First-principles data

ScCdGaAl (Pmmm); SevenNet-l3i5 (machine-learned potential); atomic volume: 18.8 Å3/atom